Calculated properties

Compound & Case & Theory & Remark & Ionization potential (IP) [eV] \\
\hline
PtSSe & two-dimensional crystal & PW91 & doubtful & 6.39 \\